* gallium orthoniobate (GaNbO4) in F-43m, at the lattice parameters of AlNbO4: HSE06 calculated band gap 6.70 eV
* CaGaPt2Sr in Imm2, under biaxial strain of -0.5% in the (010) plane: HSEsol calculated band gap 0.00 eV